nickel niobate (NiNb2O6) [P42/mnm] by hybrid DFT (HSE06) => calculated VBM–CBM gap 3.59 eV [measured: NiNb2O6 (columbite-type orthorhombic, Pbcn): band gap 2.2 eV]
AgGa2Te3I [P1] by hybrid DFT (HSE06) => calculated VBM–CBM gap 2.07 eV